Simulation summary

At the a learned potential level, amorphous Si80Mg20 oxide shows a volumetric mass density of 2.298 g/cm³, a total atom concentration of 69.052 atoms/nm³ and a mean cationic coordination number of 4.106. According to r²SCAN+rVV10, amorphous Hf47Zr30Al23 oxynitride with 31% N (remark: a learned potential made the glass) has a volumetric mass density of 7.294 g/cm³, an elastic modulus of 164.171 GPa, a mean cationic coordination number ⟨CN⟩ of 5.741, an average bond length d_avg of 2.091 Å and a formation energy per atom of -2.933 eV atom⁻¹. At the r²SCAN+rVV10 level, glassy Zn₀.₅₁Sn₀.₂₈Ga₀.₂₁Ox (remark: a learned potential made the glass) shows a density d of 5.91 g/cm³. At the r²SCAN+rVV10 level, glassy La₀.₅₃Zr₀.₄Ge₀.₀₇Ox (remark: a learned potential made the glass) shows a density d of 5.91 g/cm³.